DFT results

According to LDA, ordered BaPdSi1.5Ge1.5 [C2, No. 5] (remark: doubtful: it includes the strain energy of another functional's geometry) has a formation energy referenced to the I4mm phases of BaPdSi3 and BaPdGe3 of 6.075 meV atom⁻¹.